Computed values

crystal; space group; functional; remark; ΔH_mix relative to ZrPtSi (Pnma) and ZrPtGe (Pnma) [meV per atom]
GePt2SiZr2; Pmn2_1; WC; doubtful: it includes the strain energy of another functional's geometry; -0.825